Computed values

| Compound | Case | Theory | Remark | Isotropic hyperfine parameter a(⁶⁹Ga) [MHz] | b(⁶⁹Ga) (axial hf term, A∥ = a + 2b) [MHz] |
|---|---|---|---|---|---|
| GaN | complex formed by Zn incorporated on the Ga sublattice and Li incorporated on the Ga sublattice (ZnGa–LiGa), charge -1, spin 1, about Cs symmetry, nucleus: Ga with 4 N at 1.92 to 1.95 Å, 1.95 Å from the atom with the most spin | PBEsol on HSE06 geometries | the isotropic part lacks core polarization | -33.4 | 1.24 |